Calculated properties

| Compound | Space group | Method | Enthalpy of formation [eV atom⁻¹] |
|---|---|---|---|
| Ca3AsO | No. 221 | r2SCAN meta-GGA | -1.78 |
| TiInSeBr5 | No. 10 | r2SCAN+rVV10 | -1.14 |